Calculated properties

When InAl3N2As2 [P3m1] is calculated with PET-OMAD-S (machine-learned potential) (remark: without LO-TO splitting), the highest optical phonon frequency at Γ is 671 cm-1.